Computed values

compound; symmetry; system; method; remark; result
hexagonal wurtzite ZnO(0001) slab between the Nb-terminated (111) surfaces of two NbN electrodes shorted together; -; 8 cation planes thick, rock-salt NbN strained to fit the film, single domain, planes counted from the interface that the polarization points away from; r2SCAN+rVV10; "not checked against measurements; an interface reacted"; "LDOS at EF (cation plane 1) 0.019 per eV per cation; LDOS at EF (cation plane 2) 0.0062 per eV per cation; LDOS at EF (cation plane 3) 0.0036 per eV per cation; LDOS at EF (cation plane 4) 0.0019 per eV per cation; LDOS at EF (cation plane 5) 0.0013 per eV per cation; LDOS at EF (cation plane 6) 0.0079 per eV per cation"
(100) HfF₄; -; reaction Hf* + F* + CF3COOH(g) → Hf(CF3COO)* + HF(g) at a top Hf atom (originally bonded to 6 F), periodic surface cell, 1.52 nm² in area; ωB97M-V//r2SCAN+rVV10; not checked against measurements; ligand uptake energy (negative = exothermic) -0.19 eV
W(110) + 3.5 F nm⁻² (terrace); -; etch step *WF + *F → WF2(g) (the W is an adatom, and takes F from the terrace), periodic surface cell, 1.13 nm² in area; RPBE//r2SCAN+rVV10; "not checked against measurements; its electronic state is in doubt"; "reaction energy with the separated products as the final state 5.14 eV; reaction energy of the product desorption step 5.27 eV; product desorption energy from the most stable adsorption geometry found 5.43 eV"
AlN; P6₃mc; Al PKA, WZ, 4 bonds to N, 192-atom cell, 0 K, knock-on ≈3° off [112̄0], 33° from head-on with a bonded atom, impact parameter b = 0.2 Å to Al 3.1 Å ahead; r2SCAN molecular dynamics; -; "peak displacement of the struck atom (35.7 eV recoil) 2.40 Å; peak displacement of the struck atom (42.8 eV recoil) 2.54 Å; peak displacement of the struck atom (51.4 eV recoil) 2.70 Å; peak displacement of the struck atom (56.3 eV recoil) 2.80 Å; peak displacement of the struck atom (61.6 eV recoil) 2.89 Å"